We ran HSE06, with the vacuum from r²SCAN+rVV10 on an orthorhombic O8PbSi2Zr(100) slab (Pmma, No. 51) (against: GaN) and found that its IP (HSE06) is 9.03 eV and its EA (HSE06) is 6.06 eV.

When a rhombohedral AlO2Tl(0001) slab (R32, No. 155) is calculated with HSE06, with the vacuum from r²SCAN, the IP (HSE06) is 5.51 eV and the EA (HSE06) is 2.04 eV.